DFT results

* wurtzite-type GaN with zinc substituted on 8.33% and silicon on 8.33% of the cation sites, (0001) film at 0% biaxial strain, one quasi-random Ga40Zn4Si4N48 cell: r2SCAN (remark: not checked against measurements) basal-plane static dielectric constant at fixed strain 9.87, static dielectric constant along c at fixed strain 10.99